DFT results

When a single aluminum adatom on the hydrogen-terminated (111) surface of silicon (one hydrogen atom per top-layer atom) is calculated with transition-state theory on PBEsol with r2SCAN+rVV10's prefactor (remark: the same calculation in r2SCAN+rVV10 missed its lab check on barriers; the adatom is only metastable, as it can react with the surface; only a scale, as the barrier is under 3 kT), the rate per path of hopping in the easiest direction (250 °C) is 1.1e+11 s⁻¹ and the rate per path of hopping in the easiest direction (400 °C) is 2.2e+11 s⁻¹.

We ran DD-RSH-CAM on La on Y's site in rhombohedral YOF [R-3m] (remark: this charge state isn't settled) and found that its distance from the La atom to its nearest neighbour, F (charge +3) is 2.30 Å, its displacement of the La atom from the lattice site (charge +3) is 0.47 Å, its distance from the La atom to its nearest neighbour, O (charge +2) is 2.33 Å, its displacement of the La atom from the lattice site (charge +2) is 0.37 Å, its distance from the La atom to its nearest neighbour, O (charge -1) is 2.37 Å and its displacement of the La atom from the lattice site (charge -1) is 0.07 Å.

When the aqueous reaction CH3COOH + Al(OH)2(OAl(OH)2(H2O))(H2O) → Al(OH)2(OC(O)(CH3))(H2O) + Al(OH)3(H2O) (non-ionized species at 1 mol·L⁻¹ in pure water, solvent not modeled explicitly) is calculated with LC-ωPBE-D3(BJ)/SMD//B3LYP-D4 (remark: checked against only a few measurements), the Gibbs energy of reaction at 25 °C is 30.0 kJ/mol.

When the OH⁻ + TiF(OH)2 fragmentation channel in DEA to gaseous TiF(OH)3 is calculated with ωB97M-V//ωB97X-D3(BJ) (remark: not checked against measurements), the thermochemical threshold energy at 0 K is 2.66 eV.

We ran HSE06-D3(BJ)//r2SCAN+rVV10 on the reaction C3H9OSi* + H2 → C3H10OSi + H* at a full inhibitor layer of (dimethylamino)trimethylsilane (bound by SiMe3(NMe2) + H* → SiC3H9* + C2H7N; 2.8 per nm²) on OH-covered Cu2O(100) (5.6 bridging OH per nm²), a model for native Cu oxide (1.43 nm² supercell) (remark: r2SCAN+rVV10 missed its lab check on layers' densities and losses) and found that its reaction energy (from the separated reactants to the separated products) is 0.63 eV.

When Pca2₁ HfO2 with In on 12.5% and Ta on 12.5% of the cation sites (no applied stress, random alloy modelled by one Hf24In4Ta4O64 SQS, single-domain, axis convention: 1 the longest axis, 3 parallel to P on the fluorite-referenced branch) is calculated with LDA (remark: not checked against measurements), the piezoelectric constant e33 is -1.58 C/m², the piezoelectric constant e31 is -1.77 C/m², the piezoelectric constant e32 is -1.37 C/m², the piezoelectric constant e15 is -0.23 C/m² and the piezoelectric constant e24 is 0.68 C/m².

We ran ωB97M-V/C-PCM//B3LYP-D4 on the aqueous cleavage of the Si-O bond of SiF3-OB(OH)2 (a cluster model of borosilicate glass) by OH⁻ (3 further explicit waters, etchant at 1 mol/L, associative path) (remark: this method missed its lab check) and found that its Gibbs energy of the product complex relative to the separated reactants (25 °C) is -92.3 kJ/mol.

When the first transition state in the aqueous cleavage of the Si-H bond of Si(SiH3)(PH2)(OH)-H (a cluster model of silicon with phosphorus) by OH⁻ (3 further explicit waters, etchant at 1 mol/L, associative path; at this point: Si-O forms and H transfer) is calculated with ωB97M-V/SMD//B3LYP-D4, the Si-H Wiberg bond order (bond to the leaving group) is 0.85, the intrinsic atomic orbital charge on the central Si is 0.85 e, the intrinsic atomic orbital charge on the leaving H is -0.22 e and the Si-O Wiberg bond order (forming bond) is 0.15.